Ge(001)-(2×1) with all other surface sites capped by H, reaction C2H2(g) → C2H2* (addition to dangling bonds; one C atom bonds to each site) at the two atoms of one dimer (bare Ge and bare Ge), 2.56 nm² supercell by r2SCAN+rVV10 (remark: not checked against measurements) -> reactant adsorption energy (negative if bound) -0.49 eV, reaction energy relative to the separated reactants -2.16 eV
dissociation of adsorbed TiHNF into adsorbed TiHF and adsorbed N on the N/Ti-terminated (100) surface of TiN by r2SCAN+rVV10//rev-vdW-DF2 (remark: the same calculation in rev-vdW-DF2 missed its lab check) -> transition-state energy relative to the adsorbed reactant 3.07 eV
bare GaN(10-10), Cl atom (in Cl2MoO2; bonded to Mo) of reacted MoO2Cl2 (split into ClMoO2 (on Ga and N) and Cl (on Ga)), coverage 1.01 per nm² by r2SCAN on r2SCAN+rVV10 geometries (remark: other products may be lower; less sure, as electrons probably drifted into a level that the hole pulls down) -> q_Bader(Cl) with the core hole (hole charge included) 0.12 e, Bader electrons gained by the adsorbate upon core-hole creation (overestimates the charge transfer) 0.35
a-InGaZnO4 (low density, 5.24 g/cc), O atom (bonded to 2 In and 1 Ga; 3.12 Å from the defect) at an O vacancy (charge +2; the missing O was bonded to 2 In and 1 Ga; nearest metals In at 2.4 Å, Ga at 2.5 Å, In at 2.6 Å, Ga at 3.2 Å and In at 3.4 Å) by LAK on r2SCAN geometries (remark: such values missed their lab check; a learned potential made the glass) -> C_Q(¹⁷O) 4.43 MHz
monoclinic gallium sesquioxide, point defect O_{i}, charge +1, spin 1/2, about C1 symmetry, nucleus: Ga with 4 O at 1.83 to 1.88 Å, 2.84 Å from the atom with the most spin by DD-PBE0 on HSE06 geometries (remark: the isotropic part lacks core polarization) -> Fermi contact term for ⁶⁹Ga -6.98 MHz, anisotropic part (A∥ − a_iso)/2 of the ⁶⁹Ga hyperfine interaction 0.28 MHz
compacted amorphous SiO2, one Cl2 molecule, guest stationary in the most stable position of one cell, its centre 2.53 Å from the nearest atom of the empty glass, nearest guest–host pair Cl–O at 2.89 Å by r2SCAN+rVV10 (remark: the glass is a bond-switching model; for the intact gas, which may also react with the glass) -> harmonic vibrational frequency of the guest's highest mode with the glass atoms frozen 560 cm^-1, harmonic wavenumber ν̃ of the 2nd highest guest mode in a rigid glass matrix 160 cm^-1, 3rd highest harmonic normal-mode frequency of the gas species with the glass network fixed 130 cm^-1, 4th highest harmonic frequency of the guest (host atoms fixed) 110 cm^-1, 5th highest harmonic frequency of the guest (host atoms fixed) 90 cm^-1, 6th highest harmonic frequency of the guest (host atoms fixed) 80 cm^-1
amorphous InGaZnO_x (In/Ga/Zn molar ratio 4/2/3), O atom (bonded to 1 In, 1 Ga and 2 Zn; 2.98 Å from the defect) at interstitial H (charge -1; as H on metal; nearest metals In at 1.7 Å, In at 2.1 Å, Zn at 2.9 Å, Ga at 3.0 Å and In at 3.1 Å) by r2SCAN (remark: not checked against measurements; a learned potential made the glass; usually not the lowest form at this charge; without the cell's charged background, about 0.2 eV higher per unit of positive charge; with the core hole its sign may differ) -> initial-state ΔBE(O 1s) vs. the O mean in the defect-free film -0.17 eV, defect-induced initial-state shift in the O 1s binding energy of the same atom -0.08 eV
ZnTe [F-43m], Be on Zn's site at the coherent twin boundary on (111), a rotation twin, charge 0 by r2SCAN (remark: not checked against measurements) -> segregation energy at the site closest to the fault plane (negative = bound) 0.015 eV, segregation energy at the lowest-energy site near the fault (negative = bound) 0.000 eV, change in fault energy per 1% of sites, estimated for a dilute random solid solution 0.0 mJ/m²
an O vacancy near the interface of amorphous ZrO2 on amorphous Al2O3, 4.2 Å into the amorphous ZrO2 from interface 1, at a site bonded to 3 Zr by HSE06 (remark: one site in one model) -> net spin magnetic moment in charge state +2 0.00 μ_B, shortest Zr···Zr separation across the vacancy, charge state +2 3.61 angstrom
regular network Ga-O bond near the interface of a-InGaZnO4 with an a-Al2O3 overlayer, 2.3 Å into the amorphous InGaZnO4 from interface 1, total charge 0, reaction: among the atoms of Ga-O + HF, a step that breaks Ga-O and O-H and forms O-H by HISS (remark: one path at one site in one model; a more direct path may be much lower; not checked against measurements) -> apparent reaction barrier measured from the isolated neutral site and gaseous HF 0.38 eV
amorphous InGaZnO_x (In/Ga/Zn molar ratio 1/1/4), O atom (bonded to 4 Zn at 1.94 to 2.27 Å), defect-free, melt-quenched sample 3 by LAK on r2SCAN geometries (remark: such values missed their lab check; a learned potential made the glass; the sign means little, as η is near 1) -> C_Q(¹⁷O) -2.14 MHz
SiC* on Ru(10-15) by r2SCAN+rVV10//rev-vdW-DF2 (remark: the same calculation in rev-vdW-DF2 missed its lab check) -> ΔEf (vs. CH4(g), SiH4(g), H2(g)) -0.25 eV
P2O5-SiO2 glass with an atomic ratio Si:P of 8:1 (model composition Si32P4O74), reaction P-O + HCl → P-Cl + H-O of one molecule with one P-O bond, mean of representative bonds, n = 3 by r2SCAN+rVV10 (remark: this method missed its lab check on reaction energies; the glass is a bond-switching model) -> E(product) − E(empty glass) − E(free molecule) 0.68 eV
vacuum-separated ZrO2 (001) slab containing 8 cation planes and constructed from the non-centrosymmetric orthorhombic structure (space group Pca2_1), c is the polar axis, 2 O per 27 Å² exchanged for F on each surface (2 F per O), faces assigned from the as-cleaved polarization by PBEsol on r2SCAN+rVV10 geometries (remark: not checked against measurements; the film left that phase as it relaxed, and what it became depends on the search; rough, as the bare film leaves this phase) -> reaction energy ΔEr of the pristine film with HF, releasing H2O, per O replaced by 2 F (negative if favourable) -2.408 eV
H loss from RuHF3⁺ to give RuF3⁺ in the gas phase by ωB97M-V//ωB97X-D3(BJ) (remark: not checked against measurements; a ground state's spin is unsure) -> ΔE_diss(0 K) 2.39 eV
amorphous InGaZnO_x (In/Ga/Zn molar ratio 2/2/1), O atom (bonded to 1 In, 2 Ga and 1 Zn at 1.90 to 2.22 Å), defect-free, melt-quenched sample 3 by LAK on r2SCAN geometries (remark: such values missed their lab check; a learned potential made the glass) -> C_Q(¹⁷O) -2.72 MHz
one Fe atom on free-standing pristine monolayer 1T-HfS2 by r2SCAN+rVV10 (remark: this method missed its lab check; may not be converged) -> relative energy of the permeation transition state (reference: isolated atom) -0.39 eV, transition-state energy of through-layer migration, bulk iron as reference 4.49 eV
amorphous SiO2 with one OH group to six Si (modelled as Si36O75H6), one H2 molecule, at one cell's bottleneck, in a ring of 10 Si and 10 O atoms, centred 1.65 Å from the nearest atom of the undisturbed glass, closest contact H to H 2.01 Å by PBE0-D3(BJ) on r2SCAN+rVV10 geometries (remark: not checked against measurements; the glass is a bond-switching model) -> Ea for permeation (highest transition state on the easiest route through the glass vs. the free gas) 0.40 eV, Ea for diffusion (highest transition state on the easiest route through the glass vs. the most stable site) 0.54 eV
Si–N bond scission by NH4⁺/HF2⁻ in water for the Si(NHSiH3)3-NH2 cluster model of silicon nitride, with 3 extra water molecules treated explicitly, 1 mol L⁻¹ preassembled etchant, via an associative pathway by ωB97M-V/SMD//B3LYP-D4 (remark: this method missed its lab check) -> E_elec(RC) rel. to isolated reactants -63.4 kJ mol⁻¹, relative electronic energy of TS1 (Si–F bond forming, separated reactants = 0) -51.3 kJ mol⁻¹, relative electronic energy of the adduct intermediate (separated reactants set to zero) -116.1 kJ mol⁻¹, second-step (Si–N bond scission) transition-state electronic energy relative to the reactants at infinite separation -80.1 kJ mol⁻¹, Eel(product complex) − Eel(separated reactants) -94.6 kJ mol⁻¹
wurtzite Al0.75Sc0.25N with Ga on 8.33% of the cation sites, (0001) film at -1% biaxial strain, one quasi-random Al32Sc12Ga4N48 cell, lowest unconstrained path found for polarization reversal in 48 formula units by LDA (remark: not checked against measurements) -> energy barrier to polarisation reversal, ΔEb 86.4 meV per formula unit
antipolar orthorhombic (Pbca) HfO2 doped with 18.8 cat.% Y, charge-compensated by oxygen vacancies on 4.69% of the O sites, 0 GPa, Hf26Y6O61 quasirandom supercell, single configuration by LDA (remark: a more distorted form of the stress-free antipolar phase is lower) -> smallest pseudocubic lattice constant 5.026 angstrom, intermediate edge length of the pseudocubic cell 5.072 angstrom, largest pseudocubic lattice parameter 5.192 angstrom
CH2CO* on Mo(111) by optB88-vdW//rev-vdW-DF2 (remark: the same calculation in rev-vdW-DF2 missed its lab check on binding energies) -> harmonic free energy of adsorption at 10 Pa and 200 °C -1.36 eV, harmonic free energy of adsorption at 10 Pa and 300 °C -1.10 eV, harmonic free energy of adsorption at 10 Pa and 400 °C -0.83 eV
gaseous hydridodimethylaluminium (AlHMe2), C atom (bonded to 3 H and Al; one of 2 alike), isolated gas-phase molecule by HSE06 ΔSCF on r2SCAN+rVV10 geometries (remark: its lab check passed, but lacked some of these elements) -> carbon 1s ionisation energy referred to the vacuum level and calibrated against one measured line 289.68 eV, ΔEB(C 1s) relative to C bound to 4 H in CH4(g) -1.16 eV
H-transfer step from adsorbed BH3 to the Ir(111) surface, BH3* → BH2* + H* by optB88-vdW//rev-vdW-DF2 (remark: the same calculation in rev-vdW-DF2 missed its lab check; the saddle is mainly another motion than the bond's breaking; further bonds break past the saddle) -> transition-state energy relative to the adsorbed reactant 0.00 eV, energy of the activated complex relative to the reactant in the gas phase -2.49 eV